DFT results

Formula & System & Functional & Remark & Vertical excitation energy from the defect level to the CBM, initial charge state -3 [eV] \\
\hline
m-hafnium dioxide & complex formed by silicon replacing hafnium and niobium replacing hafnium, net spin 1 μB at charge -2 and 2 μB at charge -3 & DD-r2SCAN & may be a broken-symmetry spin state; the pair isn't bound at some charges; such values missed their lab check & 1.87 \\